With r2SCAN meta-GGA, we obtain for Hf_Li in ferroelectric lithium niobate a shortest Hf–O bond length, q = +3 of 2.02 angstrom and a Hf off-site displacement, q = +3 of 0.05 angstrom.